{"formula": "2H-WS₂:As (P63/mmc, [As] = 7.7×10²⁰ cm⁻³, 2.08% of S sites)", "case": "periodically doped bulk layered solid, neutral dopants, cell held at the pristine r2SCAN+rVV10 size and shape, no spin-orbit interaction", "xc": "r2SCAN on r2SCAN+rVV10 geometries", "remark": "not checked against measurements", "band velocity renormalization v/v_undoped at the Fermi surface (corrected for Brillouin-zone folding)": 0.97, "Bloch spectral weight of the unfolded band at the Fermi level EF [%]": 91, "As band character at EF [%]": 3.5, "fraction of the band on the replaced host atom prior to doping, at the Fermi surface [%]": 0.7}